## Al3PAsSb in Cm
HSE06 results
shortest bond length from Al to its first coordination sphere: 2.364 Å
longest Al bond length in the first coordination shell: 2.637 Å

## CuAlTe2 in Pm
r2SCAN+D3(BJ) results
shortest bond length from Al to its first coordination sphere: 2.636 Å
longest Al bond length in the first coordination shell: 2.758 Å

## Al2CuISe3 in Cm, No. 8
r2SCAN results
shortest bond length from Al to its first coordination sphere: 2.391 Å
longest Al bond length in the first coordination shell: 2.527 Å

## SrAl4O7 in C2/c
r2SCAN results
shortest bond length from Al to its first coordination sphere: 1.723 Å
longest Al bond length in the first coordination shell: 1.810 Å